{"formula": "Nb₄InAlC₂", "sg": "P-6m2, no. 187", "xc": "r2SCAN", "real part of the dielectric constant at a wavelength of 633 nm": 8.1, "imaginary part of the dielectric function at 633 nm": 14}